DFT results

r2SCAN predicts that (O2)Zn2F5 [Cmmm] has a permittivity at 633 nm (ε1) of 0.30 and a permittivity at 633 nm (ε2) of 1.3.